Computed values

Compound; Space group; System; Theory; Remark; Result
amorphous Ga-Zn oxide (Ga:Zn = 1:2); -; "O atom (bonded to 1 Ga and 2 Zn; 3.43 Å from the defect) at an O vacancy holding two H (charge +2; as one H on metal and a hydroxyl; the missing O was bonded to 1 Ga and 3 Zn; nearest metals Ga at 1.9 Å, Zn at 1.9 Å, Zn at 2.1 Å, Zn at 2.8 Å and Zn at 3.3 Å)"; LAK on r2SCAN geometries; "such values missed their lab check; a learned potential made the glass; the sign means little, as η is near 1"; C_Q(¹⁷O) -4.01 MHz
otherwise H-covered Si(110); -; "band of the Si-Si stretch of SiH2 bonded to two Si (mixed with the Si-Si stretch of SiH3 bonded to Si; motion of the slab's own bonds; one mode per cell) at the reacting site before the step Si2H5* → SiH* + SiH4(g) (at two bonded surface atoms (Si-Si2H5 and Si-H)), 1.3 nm² cell"; rev-vdW-DF2; -; d_avg of the bonds involved in the stretching mode 2.364 Å
gaseous AlH2(hmds)⁻; -; doublet, anion of: (bis(trimethylsilyl)amido)dihydridoaluminium; ωB97X-D3(BJ); -; "Hirshfeld partial charge on aluminum 0.02 e; Hirshfeld atomic charge of each terminal H bound to the Al centre -0.21 e; Hirshfeld charge on the bis(trimethylsilyl)amido ligand -0.59 e; Al Hirshfeld spin population 0.75; Hirshfeld spin population per terminal H on the central Al 0.05; Hirshfeld spin population on the bis(trimethylsilyl)amido ligand 0.15"
amorphous InGaZnO4 of low density (5.53 g/cm³); -; "Ga atom (bonded to 4 O; 2.48 Å from the defect) at an O vacancy (charge +2; the missing O was bonded to 1 In and 2 Ga; nearest metals In at 2.3 Å, Ga at 2.5 Å, Zn at 2.9 Å, Ga at 3.1 Å and Ga at 3.5 Å)"; r2SCAN meta-GGA; "not checked against measurements; a learned potential made the glass; without the cell's charged background, about 0.2 eV higher per unit of positive charge; with the core hole its sign may differ"; "initial-state ΔBE(Ga 1s) vs. the Ga mean in the defect-free film 0.18 eV; Ga 1s binding energy shift without final-state effects, relative to the same atom in the absence of the defect 0.25 eV"
O vacancy with added H near the amorphous HfO2/amorphous InGaZnO4 interface; -; d_int = 5.7 Å (in a-HfO2, from interface #1); HSE06 hybrid DFT; "one site in one model; a lower structure may be missing; the passivant doesn't stay bonded at the defect; includes a wider rearrangement of the stack; not checked against measurements"; passivation reaction energy referenced to H2 molecules, with the Fermi level at mid-gap of amorphous InGaZnO4 (negative = exothermic) -2.33 eV
cobalt film strained to the in-plane lattice constant of bare, titanium-terminated TiN(111); -; 3 monolayers; r2SCAN+rVV10; the slab's magnetism may be an artefact; "workfunction 4.04 eV; minimum first-layer–substrate Ti distance 2.65 Å; Bader charge per atom in the first layer -0.54 e; magnitude of the Hirshfeld spin moment per top-layer atom 2.14 μ_B; surface-layer d-band centre with respect to the Fermi level -1.97 eV"
amorphous InGaZnO_x (In/Ga/Zn molar ratio 2/2/1); -; In atom (bonded to 6 O at 2.08 to 2.28 Å), melt-quench model no. 7, without defects; r2SCAN meta-GGA; "such values missed their lab check, which had only other elements; a learned potential made the glass"; "indium-115 quadrupolar coupling C_Q -206 MHz; electric field gradient asymmetry parameter 0.51"
rutile TiO2 with 2 Al for Ti and 2 Sb for Ti in 8 formula units; -; lowest arrangement found, stress-free, space group Cmmm, the ideal rutile cell's axes a ≤ b, single domain at 0 K and fixed strain; DFT-LDA; "the same calculation in r2SCAN+rVV10 missed its lab check; undoped rutile TiO2 comes out much too soft"; "c-axis relative permittivity between −1 and +1 MV/cm 68.4; induced polarization along c at 1 MV/cm 5.97 μC/cm2; stored energy density at 1 MV/cm along the c axis 2.93 J/cm³"
anatase TiO2 co-doped with 1 Be substituting for Ti and 2 interstitial H per 8 formula units; -; most stable of the configurations tested, unstressed; DFT (PBEsol); "the same calculation in r2SCAN+rVV10 missed its lab check; the rutile cell is partly reconstructed; these methods wrongly put other TiO2 phases below rutile"; energy difference ΔE relative to the rutile structure 16.0 meV per formula unit
WF3* → WF2* + F* on W(110); -; -; rev-vdW-DF2; this method puts whole depositions too far uphill; ΔE of reaction with adsorbates at infinite separation -0.03 eV
a-Si2N2O surface model with a mixed termination of NH2 at 1.7/nm², OH at 3.4/nm² and NH at 3.4/nm²; -; "band of the O-H stretch of hydrogen-bonded OH bonded to Si (mixed with the N-H stretch of hydrogen-bonded NH bonded to two Si; the lower in wavenumber of 2 such; one mode per cell), 1.2 nm² surface cell"; DFT (PBEsol); one small patch, and a learned potential made the glass; d_avg of the bonds involved in the stretching mode 0.993 Å
gaseous MoMe(CO); -; name: carbonyl(methyl)molybdenum; binary-encounter-Bethe (BEB) theory on Hartree-Fock orbitals with an ωB97M-V threshold; "not checked against measurements; Hartree-Fock's electronic state may differ from DFT's"; "peak value of the total electron ionisation cross-section Q_ion 11.4 Å²; electron energy at the ionization cross section maximum 72 eV"
polar orthorhombic (Pca21) Hf0.5Zr0.5O2 with Y on 6.25% of the cation sites and compensating vacancies on 1.56% of the O sites; -; (111) film at +3% biaxial strain, one quasi-random Hf15Zr15Y2O63 cell, uniform polarization reversal through the tetragonal structure; DFT-LDA; "the same calculation in r2SCAN+rVV10 missed its lab check; the tetragonal structure is distorted; real films switch at far lower fields"; "homogeneous-switching coercive field from the path's steepest slope, forward 15.5 MV/cm; intrinsic coercive field from the maximum slope of the switching path, backward 7.9 MV/cm"
an isolated pair of neutral C and Ca atoms; -; lowest electronic state found, the interaction energy over the bare nuclei's repulsion; scalar-relativistic r2SCAN; not checked against measurements; "screening function at r = 0.1 Å 0.518; screening function at r = 0.125 Å 0.455; screening function at r = 0.15 Å 0.404; screening function at r = 0.2 Å 0.322; screening function at r = 0.25 Å 0.255; screening function at r = 0.3 Å 0.203"
N dopant on the O site at the 180° (010) domain wall in orthorhombic Pca2_1 HfO2; -; Pbca-type wall (tetragonal X2⁻ mode changes sign, polar layers in register), net charge -1, defect at fractional position (0.25, 0.25, 0.25) of the nonpolar parent, O site with CN = 4, wall area 53 Å² per defect, wall migration by the shift-across path (O crosses the cation plane); r2SCAN+rVV10; "not checked against measurements; uncorrected for its images' field, which can attract the wall"; "activation energy of the single wall step that crosses the defect, taken in the easier direction 0.853 eV; energy barrier for the domain wall to step through the defect in the harder direction 0.863 eV; highest overall energy barrier for domain-wall motion past the defect in the easier direction 0.934 eV; ΔE_barrier for the DW to pass the defect, overall, harder direction 0.938 eV"
amorphous InGaZnO_x (In/Ga/Zn molar ratio 1/3/2); -; O atom (bonded to 2 Ga and 1 Zn at 1.83 to 2.04 Å), melt-quench model no. 3, without defects; HSE06 on r2SCAN geometries; "such values missed their lab check; a learned potential made the glass; the sign means little, as η is near 1"; C_Q(¹⁷O) -4.83 MHz
ordered Sc0.125Al0.875N; Cm; Ru interstitial (Ru_{i}), chemically ordered alloy; r2SCAN meta-GGA; -; "Bader charge of the Ru atom in charge state +3 0.75 e; Bader charge of the Ru atom in charge state +2 0.41 e; Bader charge of the Ru atom in charge state +1 0.04 e; Bader charge of the Ru atom in charge state 0 -0.51 e; Bader charge of the Ru atom in charge state -1 -1.00 e; Bader charge of the Ru atom in charge state -2 -1.47 e"
gaseous HfHF; -; name: fluorohydridohafnium; ωB97M-V//ωB97X-D3(BJ); spin-contaminated; Eel(S = 1) − Eel(S = 0) 0.43 eV
the gas-phase abstraction SiCl4 + SiH3 → SiCl3 + SiH3Cl; -; -; ωB97X-D3(BJ); -; "reaction entropy change ΔS at 298 K and a pressure of 1 bar 22.3 J/(mol K); change in zero-point energy on reaction 7.2 kJ mol⁻¹"
alpha-quartz SiO2; P3221; vacancy-As pair (V_{Si}–As_{Si}), charge 0, spin 1/2, about C1 symmetry, nucleus: O with 1 O at 1.33 Å, part of the defect and with the most spin; HSE06 hybrid DFT; -; p-projected spin magnetization within the atom's PAW sphere 0.597 electrons
PF3 on Si-terminated RhSi(011) in the MnP structure, indexed with b < a < c; -; -; rev-vdW-DF2; -; "shortest P–Rh bond length between adsorbate and surface 2.22 Å; maximum F-P bond length within the adsorbate 1.59 Å"
reaction SbCl3(OH2)(g) + e⁻ → SbCl2(OH2)⁻(g, weakly bound fragment complex) + Cl(g); -; -; r2SCAN-D4//ωB97X-D3(BJ); "not checked against measurements; a ground state's spin is unsure"; minimum energy thermochemically required for the reaction at 0 K 1.54 eV
a Si dangling bond (backed by two Si and one O) with added H near the interface of HfO2 on Si(001); -; 0.6 Å into the Si from interface 2, the lower (001) face of Si against HfO2; r2SCAN meta-GGA; "one site in one model; shallow levels aren't counted; a lower structure may be missing"; single stable charge state over the full range of EF in the Si gap 0.00 e
gas-phase ligand-exchange reaction MoOCl3 + SiH(CH3)3 → MoH(O)Cl2 + SiCl(CH3)3; -; -; ωB97X-D3(BJ); -; "r_Mo–H (new bond in product 1) 1.66 Å; MBO(Mo–H) for the new bond in the first product 0.95; q_Hirshfeld(Mo) in product 1 0.72 e; length of the new silicon–chlorine bond in the second reaction product 2.08 Å; second-product Mayer bond order for the newly created Si–Cl bond 1.09; Hirshfeld atomic charge of Si in the second reaction product 0.39 e"
the reaction Ru(cyclo[CCH2CH2CHCHCH2CH2CH])(CH2CHCH2)2* → Ru(CH2CHCH2)2* + cyclo[CCH2CH2CHCHCH2CH2CH]* on Ru(0001); -; -; RPBE//rev-vdW-DF2; the barrier may be far too high, as the path may not begin at the reactant's lowest pose; ETS − EIS, with the adsorbed reactant as initial state 0.80 eV
AlSb; F-43m; Sn on Sb's site, charge -1, no free-carrier scattering, 1e20 defects/cm³; PBEsol (partly with r2SCAN force constants) + T-matrix and Boltzmann transport; "the same calculation in r2SCAN missed its lab check on dopants that give free carriers; the defect's scattering is probably a little low; the change in the bonds probably reaches beyond the atoms calculated"; "300 K lattice thermal conductivity with phonon MFPs boundary-limited to 20 nm 4.51 W/mK; 300 K lattice thermal conductivity with phonon MFPs boundary-limited to 100 nm 10.5 W/mK; 300 K lattice thermal conductivity with phonon MFPs boundary-limited to 1000 nm 22.3 W/mK"
gas-phase reaction BiH2(iBu) → BiH3 + Me2C=CH2; -; -; transition-state theory on ωB97M(2)//PBE0-D3(BJ); "not checked against measurements; a lower saddle may have been missed"; "log10 of the high-pressure-limit rate constant in s⁻¹ at 200 °C -11.6; log10 of the high-pressure-limit rate constant in s⁻¹ at 300 °C -7.1; log10 of the high-pressure-limit rate constant in s⁻¹ at 400 °C -4.0"
one Sb atom on free-standing monolayer 1T-TiS2 with one S vacancy in the upper face; -; -; RPBE on r2SCAN+rVV10 geometries; the same calculation in r2SCAN+rVV10 missed its lab check; "adsorption energy at the most stable site, relative to the isolated atom (positive = bound) 1.67 eV; transition-state energy for penetration relative to the free atom 1.18 eV; ΔE at the most stable site, relative to an adatom on the defect-free sheet -0.48 eV; ΔETS for passing through the sheet (ref. adatom on pristine sheet) 2.37 eV"
As_S defect in a free-standing 1T-HfS2 monolayer; -; -; r2SCAN+rVV10; a further charge may be stable; q at EF = E_VBM + Eg/2 -1 e
wurtzite ZnO with 50% Mg on the cation sublattice, the Mg atoms filling neighboring basal planes in turn; -; Zn24Mg24O48 periodic cell, no epitaxial constraint, relaxed lattice; DFT (PBEsol); not checked against measurements; kt^2 15.5 %
isolated neutral Y–Cs atom pair; -; lowest electronic state found, head-on collision, vs. center-of-mass energy; scalar-relativistic MP2; not checked against measurements; "classical turning point at 10 eV 1.973 Å; classical turning point at 30 eV 1.643 Å; classical turning point at 100 eV 1.289 Å; classical turning point at 300 eV 0.982 Å; classical turning point at 1000 eV 0.708 Å; classical turning point at 3000 eV 0.503 Å"
amorphous oxide of In and Zn in the atomic ratio 2:1; -; O atom (bonded to 2 In and 2 Zn at 2.07 to 2.11 Å), melt-quench model no. 2, without defects; HSE06 on r2SCAN geometries; "such values missed their lab check; a learned potential made the glass; the sign means little, as η is near 1"; C_Q(¹⁷O) -3.31 MHz